Crystal, Space group, Case, Theory, Remark, Result, experiment
chalcopyrite zinc silicon phosphide, I4̄2d, -, HSE06+D3, -, formation energy -0.38 eV/atom, formation enthalpy = -123.9 kJ/mol
In₂HfO₅(100) surface, Pnma, -, r²SCAN, -, surface energy 1.09 J/m2, -
Nb₂Te₂Se, C2/m, -, r2SCAN+rVV10, -, volume 23.0 Å³/atom, -
CdTi3N2, P63/mmc, (10-10) surface, LDA, -, surface energy 2.03 J/m2, -
BeCdSn₂As₄, I4̄2m, -, r2SCAN+rVV10, -, elongation of the equilibrium shape 1; flatness of the equilibrium shape 1.07; share of the equilibrium shape on its main form of face 47 %; mean surface energy of the equilibrium shape 0.844 J/m²; formation energy of a 5 nm particle -0.045 eV per atom; sphericity of the equilibrium shape 0.96, -
PtSe, P4₂/m, -, r2SCAN+rVV10, -, volume 19.6 Å³/atom, -
rock-salt terbium monoselenide, Fm3̄m, -, r2SCAN+rVV10, -, formation energy -2.06 eV/atom, -
Eu₂H₅(111) surface, I4₁/amd, -, r²SCAN, -, surface energy 0.70 J/m2, -
Zr5BN4, I4/m, (001) surface, r²SCAN, "on (001), N next to Zr, H to B and Zr", barrier to splitting adsorbed NH3 in r2SCAN 0.74 eV; energy of NH3's fragments side by side in r2SCAN -1.04 eV; transition-state energy for splitting NH3 in r2SCAN -0.068 eV, -
VHSe₂, R3m, -, r2SCAN+rVV10, -, calculated band gap 0.97 eV, -
HfSe₂ (hafnium diselenide), Fd3̄m, (100)-oriented surface, r²SCAN, -, adsorption energy of whole H2 in r2SCAN -0.19 eV, -
Sc₅Ir₁₉P₁₂, P6̄2m, -, r²SCAN, -, elongation of the equilibrium shape 1; flatness of the equilibrium shape 1.143; share of the equilibrium shape on its main form of face 56 %; mean surface energy of the equilibrium shape 1.43 J/m²; formation energy of a 5 nm particle -0.656 eV per atom; sphericity of the equilibrium shape 0.96, -